| Crystal | Method | Nearest surface Rh distance from adsorbate C [angstrom] | Adsorbate C–C bond length [angstrom] |
|---|---|---|---|
| C2/Rh(100) adsorption system | rev-vdW-DF2 | 1.88 | 1.33 |